DFT results

r2SCAN+rVV10 predicts that Ag2ICl (R-3m, no. 166) has a total magnetic moment per atom of 0.00 μB/atom.

r²SCAN predicts that Ce3ThN4 (Pm-3m, no. 221) has a total magnetic moment per atom of 0.28 μB/atom.

r²SCAN gives Sr2ZnF6 (Ccce, no. 68) a total magnetic moment per atom of 0.00 μB/atom.

r2SCAN+U gives CaFeO3 (Pnma) a total magnetic moment per atom of 0.80 μB/atom.

PBEsol predicts that AcGaGe (Imma) has a total magnetic moment per atom of 0.00 μB/atom.

HSE06+D3 gives Pb3LaO4I (Cmcm, no. 63) a total magnetic moment per atom of 0.00 μB/atom.

r²SCAN predicts that Cs2ZnF4 (I4/mmm, no. 139) has a total magnetic moment per atom of 0.00 μB/atom.

r2SCAN+rVV10 gives Na3HoCl6 (P2_1/c, no. 14) (remark: 4f moments left out) a total magnetic moment per atom of 0.00 μB/atom.

r²SCAN predicts that NbIrSn (F-43m) has a total magnetic moment per atom of 0.00 μB/atom.

r²SCAN predicts that NdIrGe3H (Cm, no. 8) (remark: 4f moments left out) has a total magnetic moment per atom of 0.00 μB/atom.

r²SCAN predicts that TbNiSb2 (P4/nmm, no. 129) (remark: 4f moments left out) has a total magnetic moment per atom of 0.00 μB/atom.

r²SCAN predicts that RhIr2Pt2 (I4/mmm, no. 139) has a total magnetic moment per atom of 0.18 μB/atom.

r2SCAN+rVV10 predicts that LiAgO2 (Cmme) has a total magnetic moment per atom of 0.00 μB/atom.

r2SCAN+rVV10 predicts that InAlS2 (P2_1/c, no. 14) has a total magnetic moment per atom of 0.00 μB/atom.

r²SCAN gives Ca2LaVO6 (Cmc2_1, no. 36) a total magnetic moment per atom of 0.00 μB/atom.

PBEsol predicts that grossite CaAl4O7 has a total magnetic moment per atom of 0.00 μB/atom.

r²SCAN predicts that LiGdO2 (Pnma, no. 62) has a total magnetic moment per atom of 0.00 μB/atom.

HSE06+D3 gives GaAlS3 (Cmc2_1, no. 36) a total magnetic moment per atom of 0.00 μB/atom.

optB86b-vdW predicts that Tl5GaS4 (P-1, no. 2) has a total magnetic moment per atom of 0.00 μB/atom.

r²SCAN gives Ti2InN MAX phase a total magnetic moment per atom of 0.00 μB/atom.

r²SCAN predicts that CaZrS3 (R-3, no. 148) has a total magnetic moment per atom of 0.00 μB/atom.

PBE gives CsAl7 (R-3m, no. 166) a total magnetic moment per atom of 0.00 μB/atom.

r²SCAN predicts that HfSnO4 (P2_12_12, no. 18) has a total magnetic moment per atom of 0.00 μB/atom.

r²SCAN predicts that Na2ScO2F (P-3m1, no. 164) has a total magnetic moment per atom of 0.00 μB/atom.

r²SCAN gives TbNi2Si2 (I4/mmm) (remark: 4f moments left out) a total magnetic moment per atom of 0.00 μB/atom.

vdW-DF-cx predicts that RbKI (R3m, no. 160) has a total magnetic moment per atom of 0.00 μB/atom.

PBE predicts that Ir2Be (I4/mcm, no. 140) has a total magnetic moment per atom of 0.00 μB/atom.

r²SCAN gives NdCu2In (Fm-3m, no. 225) (remark: 4f moments left out) a total magnetic moment per atom of 0.00 μB/atom.

r²SCAN predicts that LiSiBO4 (C222_1, no. 20) has a total magnetic moment per atom of 0.00 μB/atom.

rev-vdW-DF2 predicts that B2SeS (Cm, no. 8) has a total magnetic moment per atom of 0.00 μB/atom.

r2SCAN+rVV10 predicts that ScTiSb (Cmcm, no. 63) has a total magnetic moment per atom of 0.00 μB/atom.

r²SCAN predicts that LaNiSi (I4_1md, no. 109) has a total magnetic moment per atom of 0.00 μB/atom.